ZnTe (Pmmn), (010) surface, 13.2 Å film
functional: HSE06
theoretical Eg^dir: 2.429 eV
experiment: bulk ZnTe (F-43m): band gap = 2.3 eV (300 K)

Ta2MoN3 (Pmc21, No. 26)
functional: r2SCAN
cell volume per atom: 11.2 A^3/atom

IrCo3Si2 (Pmc21, No. 26), neutral oxygen at an interstitial site, 24 atoms per supercell, pure elements as reference
functional: r²SCAN+rVV10
remark: doubtful: it includes the strain energy of another functional's geometry
formation enthalpy: 1.89 eV

BaPt2P3 (P21/c, No. 14)
functional: sX-LDA
theoretical band gap Eg: 0.39 eV

Rh2In3 (P-3m1), (0001) surface, 16.4 Å film
functional: HSEsol
DOS near EF (about ±0.2 eV): 0.404 states/eV per atom

Y3PdZn2 (P4/mmm, No. 123), (1 1 0) face, film thickness 9.9 Å
functional: r2SCAN
average distance from each atom to its closest neighbor: 2.933 Å
film thickness measured between the outermost atomic centers: 7.562 Å
smallest interatomic separation: 2.832 Å

CsC8 (P6/mmm, No. 191), (10-10) face, film thickness 8.6 Å
functional: PBEsol
work function: 2.90 eV

LaAl4 (I4/mmm, No. 139), neutral boron at an interstitial site, periodic cell with 25 atoms
functional: BEEF-vdW
DOS near EF (about ±0.4 eV): 0.462 states/eV per atom

LaHf2Ir2 (I4/mmm, No. 139)
functional: LDA
theoretical band gap Eg: 0.00 eV

Ca2W2N5 (C2/m, No. 12), (0 0 1) face, film thickness 11.4 Å
functional: PBEsol
E_surf: 0.78 J/m²

Sc2In3 (P4/m, No. 83), (1 0 0) face, film thickness 17.7 Å
functional: LDA
work function: 4.03 eV

hexagonal BN, lead atom occupying a boron lattice site, 1 out of 24
functional: rVV10
substitutional energy: 7.93 eV

KInGe2O6 (C2/c, No. 15), (0 0 1) face, film thickness 8.2 Å
functional: LDA
IP: 5.83 eV

ScAgTe2 (P-421m, No. 113), (0 0 1) face, film thickness 9.1 Å
functional: HSE06
average distance from each atom to its closest neighbor: 2.818 Å
film thickness measured between the outermost atomic centers: 7.346 Å
smallest interatomic separation: 2.774 Å

RbLiWO4 (I-4, No. 82), neutral vacant lithium site, periodic cell with 28 atoms
functional: r2SCAN
mean radial shift ⟨Δr⟩ of the defect's first neighbours (negative if inward): 0.268 Å
maximum host-atom displacement: 0.365 Å

U2Ir2Tl (P4/mbm)
functional: HISS
net spin moment: 0.82 μB/atom

Sr2Au (Pnnm, No. 58), (0 0 1) face, film thickness 6.7 Å
functional: optB88-vdW
theoretical band gap Eg: 0.00 eV

YPtPdIn, (110) film, about 12 Å thick, with Ga for the outermost In
functional: HSE06
work function: 3.39 eV

SrPd4In6 (I-42m)
functional: PBEsol
remark: without LO-TO splitting
maximum zone-center phonon frequency (no LO-TO splitting): 211 1/cm

RaMnN3 (Cmcm, No. 63), neutral manganese interstitial, periodic cell with 30 atoms
functional: PBEsol
maximum host-atom displacement: 0.590 Å

Y2Pd2In, (100) film, about 8 Å thick, with Ge for the outermost Pd
functional: LDA
DOS near EF (about ±0.2 eV): 0.596 states/eV per atom

PtNiZn3 (C2/c, No. 15), (0 1 0) face, film thickness 13.6 Å
functional: PBEsol
work function: 3.86 eV

ordered Hf0.2Ti0.8S2 (P-3m1, No. 164), neutral vacant sulfur site (site 2 of 5), periodic cell with 60 atoms
functional: HISS
theoretical maximum bandgap in the neighbourhood of the Fermi energy: 0.684 eV
theoretical E_gap (HOMO-LUMO): 0.133 eV

MgYZn4 (P6/mmm)
functional: PBEsol
DOS near EF (about ±0.4 eV): 0.456 states/eV per atom